Simulation summary

Within rev-vdW-DF2, Nb substituting for W in free-standing monolayer 2H-WSe₂ (remark: depends on the cell's size; a carrier spreads over the cell; not checked against measurements) is found to have a formation energy when neutral (from bcc Nb and bcc W) of -0.81 eV.